DFT results

## Ti6Co7Al16 [Fm-3m]
DFT (r2SCAN) results
magnetic moment per atom: 0.13 μB per atom

## LiV₃O₆ [R3, no. 146]
DFT (r2SCAN) results
magnetic moment per atom: 0.40 μB per atom